Calculated properties

- SnHgS2 in P3m1, no. 156, under uniaxial strain of +1.5% in the [11-20] direction, other dimensions fixed: PET-OMAD-S (machine-learned potential) (remark: doubtful: it relaxed to a cell whose proportions differ from the given one's by over 8%) energy relative to the unstrained structure 1.367 meV atom⁻¹, uniaxial stress σ (positive in tension) 1.081 GPa
- Mo3WO12 in Cm, no. 8, (001) plane strained biaxially by +1.2%: vdW-DF energy relative to the unstrained structure 1.246 meV atom⁻¹, average in-plane stress (tensile positive) 1.246 GPa
- HfZrS4 in C2/m, no. 12, under uniaxial strain of -3% in the [010] direction: rev-vdW-DF2 energy relative to the unstrained structure 8.867 meV atom⁻¹, uniaxial stress σ (positive in tension) -4.162 GPa
- L12 Ni3Fe, (001) plane strained biaxially by +2.4%: EAM (force field) energy relative to the unstrained structure 4.956 meV atom⁻¹, average in-plane stress (tensile positive) 2.594 GPa
- Hg3ZnTe4 in Pm, -2.4% uniaxial strain along [100]: DFT (PBEsol) energy relative to the unstrained structure 3.751 meV atom⁻¹, uniaxial stress σ (positive in tension) -1.527 GPa
- wurtzite AlN in P63mc, -1.5% biaxial strain in the (11-20) plane: revTPSS energy relative to the unstrained structure 5.882 meV atom⁻¹, average in-plane stress (tensile positive) -5.866 GPa
- InAlN2 in P3m1, no. 156, under uniaxial strain of +0.75% in the [0001] direction: DFT (PBEsol) energy relative to the unstrained structure 0.530 meV atom⁻¹, uniaxial stress σ (positive in tension) 1.944 GPa
- In4As2NP in Cm, +3% uniaxial strain along [001]: HISS+SOC energy relative to the unstrained structure 6.454 meV atom⁻¹, uniaxial stress σ (positive in tension) 2.918 GPa
- CeSnO4 in P4/mmm, no. 123, (001) plane strained biaxially by -3%: DFT (PBEsol) energy relative to the unstrained structure 32.30 meV atom⁻¹, average in-plane stress (tensile positive) -14.35 GPa
- Al2TeSe4 in I4/m, no. 87, (001) plane strained biaxially by -1%: DFT (r2SCAN) energy relative to the unstrained structure 0.715 meV atom⁻¹, average in-plane stress (tensile positive) -0.388 GPa
- BaBi2Al2O7 in R32, no. 155, (0001) plane strained biaxially by +0.75%: DFT (PBEsol) energy relative to the unstrained structure 0.826 meV atom⁻¹, average in-plane stress (tensile positive) 0.999 GPa
- AlSiS in R-3m, no. 166, (0001) plane strained biaxially by +0.75%: r2SCAN+D3(BJ) energy relative to the unstrained structure 1.198 meV atom⁻¹, average in-plane stress (tensile positive) 1.219 GPa